Calculated properties

Within r2SCAN meta-GGA, the Ba-Sn compound BaSn3 (P63/mmc) is found to have a calculated density of 6.30 g cm⁻³, a decomposition energy ΔE_d (compound minus competing phases) of 30 meV/atom and a DOS at the Fermi level of 0.40 per eV per atom. Within r2SCAN meta-GGA, Ag7Cu8Al16S32Br (Cmm2) is found to have a calculated density of 3.66 g cm⁻³, a decomposition energy ΔE_d (compound minus competing phases) of 73 meV/atom and an energy of cohesion of 4.07 eV per atom. Ba3Ir2O7 (barium iridium oxide) (I4/mmm) was studied in r2SCAN meta-GGA, where its calculated density equals 8.72 g cm⁻³, its decomposition energy ΔE_d (compound minus competing phases) equals 55 meV/atom, its energy of cohesion equals 5.32 eV per atom and its DOS at the Fermi level equals 0.42 per eV per atom. MoGa6Al7Sb6As7P (R3) was studied in r2SCAN+rVV10, where its calculated density equals 4.67 g cm⁻³, its energy of cohesion equals 3.54 eV per atom and its DOS at the Fermi level equals 0.101 per eV per atom. Within r2SCAN+rVV10, ordered Hg0.5Cd0.5Te0.75Se0.25 (Pmm2) is found to have a calculated density of 6.83 g cm⁻³, a decomposition energy ΔE_d (compound minus competing phases) of 30 meV/atom and an energy of cohesion of 2.16 eV per atom. half-Heusler HfCoSb (F-43m) was studied in r2SCAN+rVV10, where its calculated density equals 11.00 g cm⁻³, its decomposition energy ΔE_d (compound minus competing phases) equals -251 meV/atom and its energy of cohesion equals 5.53 eV per atom. Within r2SCAN+rVV10, CsLa2Ti6Bi10 (Fmmm) is found to have a calculated density of 8.76 g cm⁻³, a decomposition energy ΔE_d (compound minus competing phases) of 5 meV/atom, an energy of cohesion of 3.94 eV per atom and a DOS at the Fermi level of 0.66 per eV per atom. Within DFT (PBEsol), the Ca-Rh-Zn compound CaRh2Zn3 (P6/mmm) is found to have a calculated density of 7.39 g cm⁻³, a decomposition energy ΔE_d (compound minus competing phases) of 33 meV/atom and a DOS at the Fermi level of 0.40 per eV per atom.